Simulation summary

formula & space group & case & functional & remark & result \\
\hline
monoclinic HfO$_2$ & P2$_1$/c & Ti$_{\mathrm{Hf}}$-S$_{\mathrm{O}}$ pair, charge -1, spin 1/2, on the O site with 3 Hf at a mean 2.08 Å, about C1 symmetry, nucleus: O with 1 Ti at 2.12 Å and 3 Hf at 2.14 to 2.25 Å, 2.12 Å from the atom with the most spin & HSE06 & - & isotropic ¹⁷O HFCC 1.56 MHz; ¹⁷O dipolar hyperfine coupling T (A∥ = a$_{iso}$ + 2T) -2.13 MHz; e²qQ/h for ¹⁷O -0.80 MHz; asymmetry parameter of the electric-field-gradient (EFG) tensor 0.89; ∫(ρ↑ − ρ↓) dV over the atom's Voronoi cell 0.018 electrons; N$_p$↑ − N$_p$↓ in the atom's PAW sphere 0.002 electrons \\
amorphous In-Ga-Zn oxide (In:Ga:Zn = 2:3:1) & - & In atom (with a share of the trapped electrons; neighbours O at 2.17, 2.18, 2.19 and 2.20 Å; nearest metal Ga at 2.63 Å; 1.56 Å from the defect) at an O vacancy (charge 0; the missing O was bonded to 1 In, 2 Ga and 1 Zn; nearest metals In at 1.6 Å, Ga at 1.7 Å, Ga at 2.3 Å, Zn at 2.8 Å and Ga at 3.4 Å) & LAK ΔSCF on r²SCAN geometries & not checked against measurements; a learned potential made the glass & In 3d BE shift vs. mean In BE of the defect-free film -0.45 eV \\
GaN(10$\bar{1}$0) terminated by one OH per top Ga and one H per top N, loaded with 6.1 HF/nm² & - & 0.99 nm² supercell & r²SCAN+rVV10 & a rebuilt layer, which a real surface needn't reach & surface-modification-induced change in vacuum level relative to the electrostatic potential at the slab center -0.55 eV \\
isolated Au adatom at the B-type step (triangular microfacet) on Hf(0001) & - & - & transition-state theory on PBEsol & the same calculation in r2SCAN+rVV10 missed its lab check on barriers & hopping rate per path along the step edge, at its foot, at 25 °C 6.4e+06 s⁻¹; hopping rate per path along the step edge, at its foot, at 100 °C 6.9e+07 s⁻¹; hopping rate per path along the step edge, at its foot, at 250 °C 1e+09 s⁻¹; hopping rate per path along the step edge, at its foot, at 400 °C 4.6e+09 s⁻¹ \\
Ga DB (3 N back-bonds) with Zn on the Ga site, Si$_3$N$_4$ on polar GaN, near-interface & - & d = 0.6 Å into GaN, interface 1: Ga-polar GaN(0001)/Si$_3$N$_4$ & r2SCAN & one site in one model; not checked against measurements & passivation reaction energy (negative if exothermic) exchanging atoms with hcp Zn and α-Ga (Fermi level at mid-gap of GaN) 0.32 eV \\
amorphous In-Ga-Zn-O (In:Ga:Zn = 3:2:1) & - & O atom (bonded to 2 In and 1 Ga; 2.81 Å from the defect) at an O vacancy holding one H (charge -1; as H on metal; the missing O was bonded to 1 In and 2 Ga; nearest metals Ga at 1.8 Å, In at 2.4 Å, Ga at 2.8 Å, In at 3.4 Å and Ga at 3.5 Å) & HSE06 on r²SCAN geometries & such values missed their lab check; a learned potential made the glass; it may ionize in a larger cell; metals trap two of the electrons, and in HSE06 such forms are almost never as stable as charge +1 & C_Q(¹⁷O) 4.71 MHz \\
(111)-oriented TiN with one NH on every N site of the next growth layer & - & F atom (bonded to Ti of the surface; one of 2 alike) of reacted ClF3 (split into ClF2 (on Ti) and F (on Ti)), adsorption density 1.08 nm⁻² & r²SCAN+rVV10 & an idealized termination; other products may be lower & F–Ti bond length to the surface 1.81 Å; height h above the top non-H atom of the adsorbate-free slab 2.5 Å \\
W & Im$\bar{3}$m & (12 5 5)-oriented surface, stepped surface with (211) terraces, unreconstructed & RPBE on rescaled PBEsol geometries & not checked against measurements & surface energy 3.4 J/m^2 \\